Simulation summary

[GGA-PBEsol] PtAg3 (P2/m), on the lattice of PtCu3: calculated bandgap energy = 0.00 eV
[DFT-LDA] ordered Hf0.5Ti0.5VO4 (Imm2), +0.8% biaxial strain in the (001) plane: calculated bandgap energy = 0.00 eV
[r2SCAN meta-GGA] Mg3FeSi2O8 (Pmc2_1), +1.5% uniaxial strain along [010]: calculated bandgap energy = 1.16 eV
[GGA-PBEsol] ordered Ge0.5Si0.5C (P3m1): calculated bandgap energy = 2.18 eV